BV2 (P-3m1); DFT-LDA; calculated band gap: 0.00 eV
Co$_{4}$Zn (I4/m, tetragonal), (100) facet, 8.3 Å thin film; hybrid DFT (HSE06); calculated band gap: 0.00 eV
Be2ZnSe3 (Cc), (010) surface, 11.3 Å film; HSEsol; calculated band gap: 3.40 eV
TiRh, (001) film, about 8 Å thick, with Ni for the outermost Rh; DFT-LDA; calculated band gap: 0.00 eV